Simulation summary

With DD-r²SCAN, we obtain for a Hf vacancy in monoclinic hafnium oxide (M_tot = 1 μ_B at q = -1, M_tot = 0 μ_B at q = -2, metastable state at q = -2) (remark: one charge is never the lowest (negative U); one vibration describes it poorly; such values missed their lab check) a Huang–Rhys factor for lattice relaxation after the charge-state change -2 → -1, evaluated in charge state -1 of 82, an accepting-mode phonon energy ħΩ for charge state -1, along the -1/-2 configuration coordinate of 19 meV, a Huang–Rhys factor for lattice relaxation after the charge-state change -1 → -2, evaluated in charge state -2 of 61, an accepting-mode phonon energy ħΩ for charge state -2, along the -1/-2 configuration coordinate of 30 meV and a FWHM at 0 K of the luminescence from electron capture by a centre of charge -1 of 0.48 eV. Calculations on a Ge-for-N substitution in β-silicon nitride (N site, CN = 3 (Si), d_avg = 1.74 Å, M = 1 μB (q = 0), 0 μB (q = -1), metastable at q = 0) with HSE06 hybrid DFT (remark: one charge is never the lowest (negative U); it has rearranged away from the named sites; one vibration describes it poorly; such values missed their lab check) yield a Huang–Rhys factor for lattice relaxation after the charge-state change -1 → 0, evaluated in charge state 0 of 59, an accepting-mode phonon energy ħΩ for charge state 0, along the 0/-1 configuration coordinate of 15 meV, a Huang–Rhys factor for lattice relaxation after the charge-state change 0 → -1, evaluated in charge state -1 of 68, an accepting-mode phonon energy ħΩ for charge state -1, along the 0/-1 configuration coordinate of 18 meV and a FWHM at 0 K of the luminescence from electron capture by a centre of charge 0 of 0.47 eV. Calculations on an As-for-O substitution in alpha-quartz silica (overall spin moment 0 μB when the defect charge is +3, 1 μB when it is +2) with DD-r²SCAN (remark: it has rearranged away from the named sites; a lower electronic state was found; an unsure charge correction; one vibration describes it poorly; a lower state was found; such values missed their lab check) yield a Huang–Rhys factor for lattice relaxation after the charge-state change +2 → +3, evaluated in charge state +3 of 52, an accepting-mode phonon energy ħΩ for charge state +3, along the +3/+2 configuration coordinate of 31 meV, a Huang–Rhys factor for lattice relaxation after the charge-state change +3 → +2, evaluated in charge state +2 of 110, an accepting-mode phonon energy ħΩ for charge state +2, along the +3/+2 configuration coordinate of 19 meV, a FWHM at 0 K of the luminescence from electron capture by a centre of charge +3 of 0.61 eV and an emission bandwidth at 0 K for hole capture by a center of charge +2 of 0.53 eV. Calculations on a C interstitial in β-gallium oxide (M_tot = 0 μ_B at q = 0, M_tot = 1 μ_B at q = -1, metastable state at q = 0) with DD-r²SCAN (remark: a lower electronic state was found; one vibration describes it poorly; from an extrapolated curve; such values missed their lab check) yield a Huang–Rhys factor for lattice relaxation after the charge-state change 0 → -1, evaluated in charge state -1 of 80. Calculations on a H interstitial next to a P-for-Si substitution in 4H-silicon carbide (P6₃mc) (Si(h) site, total magnetization 0 μ_B (q = +2) and 1 μ_B (q = +1), metastable structure at q = +2) with HSE06 hybrid DFT (remark: one charge is never the lowest (negative U); the pair isn't bound at some charges; one vibration describes it poorly; such values missed their lab check) yield a Huang–Rhys factor for lattice relaxation after the charge-state change +1 → +2, evaluated in charge state +2 of 12, an accepting-mode phonon energy ħΩ for charge state +2, along the +2/+1 configuration coordinate of 119 meV and an accepting-mode phonon energy ħΩ for charge state +1, along the +2/+1 configuration coordinate of 112 meV. With DD-r²SCAN, we obtain for the Si self-interstitial in zincblende Si₀.₅Ge₀.₅ (ordered alloy, total magnetic moment 1 μB for q = +1 and 0 μB for q = 0) (remark: one charge is never the lowest (negative U); one vibration describes it poorly; such values missed their lab check) a Huang–Rhys factor for lattice relaxation after the charge-state change 0 → +1, evaluated in charge state +1 of 28, an accepting-mode phonon energy ħΩ for charge state +1, along the +1/0 configuration coordinate of 10 meV, a Huang–Rhys factor for lattice relaxation after the charge-state change +1 → 0, evaluated in charge state 0 of 27, an accepting-mode phonon energy ħΩ for charge state 0, along the +1/0 configuration coordinate of 15 meV and a FWHM at 0 K of the luminescence from electron capture by a centre of charge +1 of 0.12 eV. Calculations on a P-for-O substitution in α-alumina (R3̄c) (overall spin moment 0 μB when the defect charge is +1, 1 μB when it is 0) with HISS (remark: a lower electronic state was found; one vibration describes it poorly; such values missed their lab check) yield a Huang–Rhys factor for lattice relaxation after the charge-state change 0 → +1, evaluated in charge state +1 of 30, an accepting-mode phonon energy ħΩ for charge state +1, along the +1/0 configuration coordinate of 65 meV, a Huang–Rhys factor for lattice relaxation after the charge-state change +1 → 0, evaluated in charge state 0 of 67, an accepting-mode phonon energy ħΩ for charge state 0, along the +1/0 configuration coordinate of 48 meV, a FWHM at 0 K of the luminescence from electron capture by a centre of charge +1 of 0.84 eV and an emission bandwidth at 0 K for hole capture by a center of charge 0 of 0.56 eV. Calculations on Se on O's site in InGaZnO4 (P2/m) (with its cations ordered, on the O site with 1 Ga + 3 In neighbours at a mean 2.15 Å, net spin 0 μB at charge +6 and 1 μB at charge +5, in a metastable form at charge +6) with HISS (remark: it has rearranged away from the named sites; the same atoms are lower as another defect; one charge is never the lowest (negative U); an unsure charge correction; one vibration describes it poorly; from an extrapolated curve; such values missed their lab check) yield a Huang–Rhys factor for lattice relaxation after the charge-state change +6 → +5, evaluated in charge state +5 of 97. Calculations on a Li-for-In substitution in zincblende indium phosphide (overall spin moment 0 μB when the defect charge is 0, 1 μB when it is -1) with HSE06 hybrid DFT (remark: one vibration describes it poorly; from an extrapolated curve; such values missed their lab check) yield a Huang–Rhys factor for lattice relaxation after the charge-state change -1 → 0, evaluated in charge state 0 of 27 and a Huang–Rhys factor for lattice relaxation after the charge-state change 0 → -1, evaluated in charge state -1 of 87. Calculations on interstitial H in HfSiO4 (I41/amd) (net spin 0 μB at charge +1 and 1 μB at charge 0) with r2SCAN meta-GGA (remark: one charge is never the lowest (negative U); one vibration describes it poorly; from an extrapolated curve; such values missed their lab check) yield a Huang–Rhys factor for lattice relaxation after the charge-state change +1 → 0, evaluated in charge state 0 of 69.